With PBEsol, we obtain for InAlN2 (space group Pmn21) a ρ of 5.536 g/cm³, a mean distance to the closest neighbouring atom of 1.948 angstrom, a cell parameter a of 3.296 angstrom, a cell length b of 5.844 angstrom, a length of lattice vector c of 5.289 angstrom and an average distance from the In site to its 4 nearest neighbors of 2.138 angstrom.
Calculations on Na4PtO4 (space group I4/m) with PBE yield a ρ of 4.688 g/cm³, a mean distance to the closest neighbouring atom of 2.113 angstrom, a cell parameter a of 7.261 angstrom, a length of lattice vector c of 4.718 angstrom and an average distance from the Pt site to its 4 nearest neighbors of 1.959 angstrom.
Calculations on InGaAlSb3 (space group P3m1) with PBEsol yield a ρ of 5.180 g/cm³, a mean distance to the closest neighbouring atom of 2.684 angstrom, a cell parameter a of 4.431 angstrom, a length of lattice vector c of 10.88 angstrom and an average distance from the Sb site to its 4 nearest neighbors of 2.716 angstrom.
Calculations on CdSiN2 (space group R3m) with PBE yield a ρ of 5.586 g/cm³, a mean distance to the closest neighbouring atom of 1.845 angstrom, a cell parameter a of 3.167 angstrom, a length of lattice vector c of 17.30 angstrom and an average distance from the Cd site to its 4 nearest neighbors of 2.208 angstrom.
Calculations on AlPN2 (space group C2/m) with rev-vdW-DF2 yield a ρ of 2.874 g/cm³, a mean distance to the closest neighbouring atom of 1.717 angstrom, a cell parameter a of 13.82 angstrom, a cell length b of 2.896 angstrom, a length of lattice vector c of 5.190 angstrom and a lattice angle β of the conventional cell of 106.9 degrees.
With PBE+D3(BJ), we obtain for titanic chloride (space group P2/c) a ρ of 2.540 g/cm³, a mean distance to the closest neighbouring atom of 2.256 angstrom, a cell parameter a of 6.106 angstrom, a cell length b of 7.216 angstrom, a length of lattice vector c of 5.911 angstrom and a lattice angle β of the conventional cell of 107.8 degrees. Measurements on TiCl4 (P21/c) find a density of 2.06 g/cm³ (solid).
With PBE, we obtain for Sn3Ge2Pb9 (space group R3m) a ρ of 7.138 g/cm³, a mean distance to the closest neighbouring atom of 2.893 angstrom, a cell parameter a of 4.783 angstrom, a length of lattice vector c of 83.35 angstrom and an average distance from the Pb site to its 4 nearest neighbors of 2.983 angstrom.
With PBE, we obtain for Ag6STeCl2 (space group C2) a ρ of 5.917 g/cm³, a mean distance to the closest neighbouring atom of 2.577 angstrom, a cell parameter a of 7.124 angstrom, a cell length b of 7.009 angstrom, a length of lattice vector c of 9.868 angstrom and a lattice angle β of the conventional cell of 90.03 degrees.
With PBEsol, we obtain for PtGe3Se3Te (space group P4/mmm) a ρ of 7.721 g/cm³, a mean distance to the closest neighbouring atom of 2.722 angstrom, a cell parameter a of 5.542 angstrom, a length of lattice vector c of 5.445 angstrom and an average distance from the Pt site to its 6 nearest neighbors of 2.755 angstrom.
With PBEsol, we obtain for cadmium selenochromite spinel a ρ of 5.812 g/cm³, a mean distance to the closest neighbouring atom of 2.527 angstrom, a cell parameter a of 10.68 angstrom and an average distance from the Se site to its 4 nearest neighbors of 2.536 angstrom. Measurements on it find a density of 5.68 g/cm³ (spinel) and a = 10.755 Å (spinel).
Calculations on TaCoRe (space group P3m1) with PBE yield a ρ of 15.82 g/cm³, a mean distance to the closest neighbouring atom of 2.679 angstrom, a cell parameter a of 4.387 angstrom, a length of lattice vector c of 2.684 angstrom and an average distance from the Re site to its 8 nearest neighbors of 2.687 angstrom.
With PBEsol, we obtain for K2AgFeF6 (space group Fm-3m) a ρ of 3.763 g/cm³, a mean distance to the closest neighbouring atom of 2.204 angstrom, a cell parameter a of 8.565 angstrom and an average distance from the Fe site to its 6 nearest neighbors of 1.948 angstrom.
Calculations on Cd2SiO4 (space group Pbam) with PBE yield a ρ of 6.726 g/cm³, a mean distance to the closest neighbouring atom of 1.958 angstrom, a cell parameter a of 5.476 angstrom, a cell length b of 9.718 angstrom, a length of lattice vector c of 2.941 angstrom and an average distance from the Si site to its 6 nearest neighbors of 1.861 angstrom.
With rVV10, we obtain for PbHgS2 (space group P-6m2) a ρ of 5.937 g/cm³, a mean distance to the closest neighbouring atom of 2.624 angstrom, a cell parameter a of 4.223 angstrom, a length of lattice vector c of 17.09 angstrom and an average distance from the Hg site to its 3 nearest neighbors of 2.485 angstrom.
Calculations on AuAlBr4 (space group R-3m) with PBE+D3(BJ) yield a ρ of 6.003 g/cm³, a mean distance to the closest neighbouring atom of 2.718 angstrom, a cell parameter a of 3.874 angstrom, a length of lattice vector c of 34.70 angstrom and an average distance from the Br site to its 3 nearest neighbors of 2.718 angstrom.
With r2SCAN, we obtain for C15 ZrMo2 (space group Fd-3m) (-0.8% uniaxial strain along [110]) a ρ of 8.598 g/cm³, a mean distance to the closest neighbouring atom of 2.828 angstrom, a minimum first-shell coordination distance d_min of Zr of 3.133 angstrom, a maximum first-shell bond length around zirconium of 3.297 angstrom and an average Poisson strain of 0.284 %. In experiments on unstrained ZrMo2 (C15 Laves, Fd-3m), the density is 8605 kg/m³ (polycrystal, theoretical density from lattice constant, XRD).
Calculations on fluorite TiO2 (space group Fm-3m) with PBEsol yield a ρ of 4.849 g/cm³, a mean distance to the closest neighbouring atom of 2.071 angstrom, a cell parameter a of 4.782 angstrom and an average distance from the Ti site to its 8 nearest neighbors of 2.071 angstrom. In the lab, TiO2 (rutile, P42/mnm) shows a density of 4.23 g/cm³ (natural mineral).
With PBEsol, we obtain for Ti3SiGe4 (space group P-43m) a ρ of 4.055 g/cm³, a mean distance to the closest neighbouring atom of 2.445 angstrom, a cell parameter a of 5.742 angstrom and an average distance from the Ti site to its 4 nearest neighbors of 2.515 angstrom.
Calculations on In3Ag5 (space group Pm) with PBEsol yield a ρ of 9.707 g/cm³, a mean distance to the closest neighbouring atom of 2.856 angstrom, a cell parameter a of 7.017 angstrom, a cell length b of 3.057 angstrom, a length of lattice vector c of 7.073 angstrom and a lattice angle β of the conventional cell of 94.79 degrees.
Calculations on GaVCGe (space group P3m1) (4.5 GPa) with PBEsol yield a ρ of 5.885 g/cm³, a mean distance to the closest neighbouring atom of 2.080 angstrom and a minimum first-shell coordination distance d_min of C of 1.744 angstrom.
Calculations on cubic chromium(III) nitride with PBE (remark: not the ground state) yield a ρ of 6.145 g/cm³, a mean distance to the closest neighbouring atom of 2.074 angstrom, a cell parameter a of 4.148 angstrom and an average distance from the Cr site to its 6 nearest neighbors of 2.074 angstrom. In experiments on CrN (Fm-3m), the density is 6.14 g/cm³ (fcc) and a = 4.15 Å (fcc).
With PBEsol, we obtain for CuO (space group Fm-3m) a ρ of 7.190 g/cm³, a mean distance to the closest neighbouring atom of 2.094 angstrom, a cell parameter a of 4.189 angstrom and a shortest Cu nearest-neighbor distance of 2.094 angstrom. As measured, CuO (monoclinic, C2/c) has a density of 6.45 g/cm³ (293 K).
With PBE, we obtain for Pb2AuTaO6 (space group Fm-3m) a ρ of 10.33 g/cm³, a mean distance to the closest neighbouring atom of 2.193 angstrom, a cell parameter a of 8.297 angstrom and an average distance from the Au site to its 6 nearest neighbors of 2.163 angstrom.
With PBE+D3(BJ), we obtain for GeC7 (space group P-6m2) a ρ of 2.991 g/cm³, a mean distance to the closest neighbouring atom of 1.573 angstrom, a cell parameter a of 2.724 angstrom, a length of lattice vector c of 13.54 angstrom and an average distance from the Ge site to its 3 nearest neighbors of 1.573 angstrom.